Calculated properties

With r2SCAN+rVV10, we obtain for Ge(100)-p(2×2) + 15.6 F/nm², adsorbed on the bare buckled-dimer surface (1.28 nm² slab cell) (remark: a rebuilt layer, which a real surface needn't reach; from a provisional projection) a mean F-Ge ICOHP (added F bonded to 1 Ge) of -7.30 eV and a mean F-Ge bond order ICOBI (added F bonded to 1 Ge) of 0.68.